Simulation summary

At the DFT (r2SCAN) level, Sm2Cu2In in P4/mbm (remark: metallic, and in good metals electrons carry most of the heat) shows a B/G ratio of 2.68, a longitudinal elastic wave velocity (v_l) of 3.65 km/s, a transverse acoustic velocity of 1.82 km/s, a Debye velocity of 2.05 km/s, a θ_Debye of 217 K and a theoretical minimum κ_L of 0.52 W/m·K.

According to DFT (r2SCAN), HfSe6Zr3 in C2/m, no. 12 has a shortest Hf–Se bond length of 2.64 Å and a shortest Zr–Se bond length of 2.66 Å.